DFT results

Within HSE06 on r2SCAN geometries, KTaO3 (Pm-3m, no. 221) (cubic perovskite, uniaxial tension along [110], lateral stresses relaxed) (remark: past the first instability in r2SCAN; on a coarse k-mesh that may miss the band edges) is found to have a band gap at the r2SCAN maximum stress of 0.17 eV.
Within r2SCAN meta-GGA, AlAs (F-43m, no. 216) ((111)[11-2] shear superimposed on a constant hydrostatic tensile stress of 2 GPa, other stress components relaxed, stress and strain relative to the hydrostatic state) (remark: on a k-mesh that may miss the band edges) is found to have a calculated E_gap (shear strain = 17.5%) of 0.82 eV, a calculated E_gap (shear strain = 21%) of 0.60 eV, a calculated E_gap (shear strain = 24.5%) of 0.38 eV, a calculated E_gap (shear strain = 28%) of 0.15 eV, a calculated E_gap (shear strain = 31.5%) of 0.00 eV and a calculated E_gap (shear strain = 35%) of 0.00 eV.
Within r2SCAN meta-GGA, decohesion between adjacent (100) planes in Si2N2O (Cmc21, no. 36) (sinoite, axes c < b < a, both surfaces O-terminated, the cut passing through an atomic plane whose atoms go partly to each side) (remark: this cut was chosen for its relaxed work, and a flat one may break fewer bonds; on a k-mesh that may miss the band edges) is found to have a calculated band gap at a rigid opening of 0.15 Å of 5.57 eV, a calculated band gap at a rigid opening of 0.3 Å of 5.40 eV, a calculated band gap at a rigid opening of 0.45 Å of 5.04 eV, a calculated band gap at a rigid opening of 0.6 Å of 4.45 eV, a calculated band gap at a rigid opening of 0.8 Å of 3.50 eV and a calculated band gap at a rigid opening of 1.05 Å of 2.34 eV.
Cleavage along a (10-10) plane doped with Al at Ga sites in GaN (P63mc, no. 186) (wurtzite, 1.51 Al atoms/nm² (1 per 4 primitive surface cells), charge-neutral supercell, cleaved across an interlayer spacing of 1.84 Å, both faces terminated by Ga and N) was studied in r2SCAN meta-GGA (remark: on a k-mesh that may miss the band edges), where its calculated band gap at a rigid opening of 0.25 Å equals 2.19 eV, its calculated band gap at a rigid opening of 0.45 Å equals 1.99 eV, its calculated band gap at a rigid opening of 0.65 Å equals 1.78 eV, its calculated band gap at a rigid opening of 0.9 Å equals 1.51 eV, its calculated band gap at a rigid opening of 1.4 Å equals 1.07 eV and its calculated band gap at a rigid opening of 2.2 Å equals 0.75 eV.
Within r2SCAN meta-GGA, decohesion between adjacent (111) planes in TiO2 (P42/mnm, no. 136) (rutile-type, corrugated fracture surface, 0.24 Å interlock between the two sides, O-terminated both sides) (remark: this cut was chosen for its relaxed work, and a flat one may break fewer bonds; on a k-mesh that may miss the band edges) is found to have a calculated band gap at a rigid opening of 1.05 Å of 1.12 eV, a calculated band gap at a rigid opening of 1.4 Å of 0.97 eV, a calculated band gap at a rigid opening of 1.9 Å of 0.92 eV, a calculated band gap at a rigid opening of 2.6 Å of 1.04 eV and a calculated band gap at a rigid opening of 3.6 Å of 1.25 eV.
NaCl (Fm-3m, no. 225) (tensile axis ∥ [100], all other σ_ij = 0) was studied in HSE06 on r2SCAN geometries (remark: past the first instability in r2SCAN; on a coarse k-mesh that may miss the band edges), where its band gap at the r2SCAN maximum stress equals 6.15 eV.
Within r2SCAN meta-GGA, BeO (P63mc, no. 186) (wurtzite, (0001)[2-1-10] shear, all other stress components relaxed) (remark: on a k-mesh that may miss the band edges) is found to have a calculated E_gap (shear strain = 17.5%) of 7.80 eV, a calculated E_gap (shear strain = 21%) of 7.65 eV, a calculated E_gap (shear strain = 24.5%) of 7.52 eV, a calculated E_gap (shear strain = 28%) of 7.40 eV, a calculated E_gap (shear strain = 31.5%) of 7.31 eV and a calculated E_gap (shear strain = 35%) of 7.24 eV.
Within HSE06 on r2SCAN geometries, SiC (P63mc, no. 186) (6H, relaxed (pure) shear in the (0001)[1-100] system) (remark: on a coarse k-mesh that may miss the band edges) is found to have a band gap at the r2SCAN maximum stress of 0.77 eV.